Simulation summary

We ran r2SCAN on an atomically thin sheet of boron nitride (+1% in-plane biaxial strain) and found that its calculated lowest direct band-gap energy E$_{dir}$ is 5.345 eV.
When a sheet of GeSb2Se4 (+4.8% biaxial strain in its plane) is calculated with LDA (remark: doubtful), the vacuum work function is 6.12 eV.
When Tl6TeO6 (R-3) is calculated with PBE, the electron band mass is 0.46 m0.
When silver hydrogen fluoride (R$\bar{3}$m, no. 166) is calculated with PBEsol, the volume is 13.9 Å³ per atom.
When CdIn2SiO6 (P-6m2) is calculated with r2SCAN, the mass density is 6.109 g/cm³, the average nearest-neighbour interatomic distance is 1.932 Å, the unit-cell edge length a is 3.458 Å, the cell length c is 12.23 Å and the mean Si-site bond distance (CN = 5) is 1.851 Å.
We ran MACE-MPA-0 (machine-learned potential) on Pb$_6$SSe$_3$Te$_2$ (P3m1, no. 156) and found that its min. optical phonon freq. at Γ (imag. as negative) is 18.92 1/cm.
We ran MACE-MPA-0 (machine-learned potential) on In$_2$GaYN$_4$ (Pm, no. 6) and found that its volume is 15.5 Å³ per atom.
We ran WC on Ga3BSb4 (R3m) and found that its formation energy from the elements is 0.11 eV atom⁻¹.
When an atomically thin sheet of TiSSe (in the SnSSe lattice) is calculated with PBE (remark: doubtful), the IP is 5.97 eV.
When GdTiSb$_3$ (Pbcm, no. 57) is calculated with PBE+U, the magnetic moment is 0.00 μB/atom.
We ran PBEsol on YGaAlN$_3$ (I4mm, no. 107) (remark: doubtful) and found that its orientationally averaged effective hole mass (harmonic average) is 0.276 m0.
When TlTaO$_4$ (Cmc2$_1$, no. 36) (biaxially strained by +1.6% in the (001) plane, cell otherwise fixed) is calculated with PBE, the average nearest-neighbour interatomic distance is 2.060 Å, the shortest center-to-vertex distance in the Tl coordination polyhedron is 2.317 Å and the first-shell Tl bond distance (max.) is 2.471 Å.
We ran LDA (VWN) on HfTi$_4$NbC$_6$ (P3m1, no. 156) and found that its N(E) within ~0.4 eV of E$_F$ is 0.214 states/eV per atom.
We ran WC on InAg$_3$O$_2$ (Pmma, no. 51) (remark: doubtful: it includes the strain energy of another functional's geometry) and found that its formation energy from the elements is -0.14 eV atom⁻¹.
When Li$_2$MnGeO$_5$ (P4/nmm, no. 129) is calculated with r2SCAN, the highest spin moment of any atom is 2.710 Bohr magnetons.
We ran PET-MAD-S 1.6 (machine-learned potential) on Hf$_2$CN (R$\bar{3}$m, no. 166) and found that its volume is 12.1 Å³ per atom.
We ran MACE-MPA-0 (machine-learned potential) on Ga$_3$N$_2$Sb (P3m1, no. 156) and found that its formation energy from the elements is -0.19 eV atom⁻¹.
We ran LDA on ZrMoN$_2$ (P$\bar{6}$m2, no. 187) ((0001) plane strained biaxially by +1%) and found that its volume is 10.9 Å³ per atom.
When HfNi$_2$Si$_2$ (I4/mmm, no. 139) ((001) plane strained biaxially by -1.6%) is calculated with PBEsol, the N(E) within ~0.2 eV of E$_F$ is 0.581 states/eV per atom.
When Ag$_2$CuIn (P3m1, no. 156) (biaxially strained by +1.5% in the (0001) plane, cell otherwise fixed) is calculated with PET-MAD-S 1.6 (machine-learned potential), the energy relative to the unstrained structure is 3.757 meV atom⁻¹ and the ⟨σ$_∥$⟩ (tension positive) is 2.201 GPa.
When ordered Ta$_{0.5}$Nb$_{0.5}$O$_2$ (Pmmm, no. 47) is calculated with r²SCAN+rVV10 (remark: doubtful: it includes the strain energy of another functional's geometry), the formation energy from the elements is -2.80 eV atom⁻¹.
When LaMnSi$_2$ (Cmcm, no. 63) ((100) plane strained biaxially by +3.6%) is calculated with SevenNet-l3i5 (machine-learned potential), the energy relative to the unstrained structure is 20.85 meV atom⁻¹ and the ⟨σ$_∥$⟩ (tension positive) is 4.667 GPa.
When CuCo$_5$S$_8$ (F$\bar{4}$3m, no. 216) is calculated with PET-OMat-S (machine-learned potential), the formation energy from the elements is -0.43 eV atom⁻¹.
We ran PBE+D4 on AlInO3 (R-3c) and found that its calculated lowest direct band-gap energy E$_{dir}$ is 1.970 eV.
When AuSbAsBr (P3m1, no. 156) (at a pressure of 2 GPa) is calculated with PW91, the N(E) within ~0.4 eV of E$_F$ is 0.460 states/eV per atom.
When MnZn3 (Pm-3m) is calculated with PBE (remark: not the ground state), the magnetic moment is 0.60 μB/atom.
When Ti$_2$AlO$_4$ (Fd$\bar{3}$m, no. 227) (at a pressure of 6 GPa) is calculated with PBE, the N(E) within ~0.4 eV of E$_F$ is 0.475 states/eV per atom.
When TiMoCo$_4$ (F$\bar{4}$3m, no. 216) (+0.5% axial strain in the [111] direction) is calculated with MACE-MPA-0 (machine-learned potential), the volume is 12.3 Å³ per atom.
We ran PBEsol on In3Ga2P5 (R3m) (+0.75% uniaxial strain along [11-20]) and found that its energy relative to the unstrained structure is 0.379 meV atom⁻¹ and its longitudinal stress in uniaxial tension (+) or compression (−) is 0.738 GPa.
We ran PBEsol+U on half-Heusler niobium iron antimonide (remark: without LO-TO splitting) and found that its top zone-centre optical mode is 266 1/cm.
We ran SCAN on VSiC$_2$ (P6$_3$mc, no. 186) (in the WSiC$_2$ lattice) and found that its N(E) within ~0.2 eV of E$_F$ is 0.483 states/eV per atom.
When FeCo$_3$Ni (Cm, no. 8) is calculated with PBEsol, the magnetic moment is 1.59 μB/atom.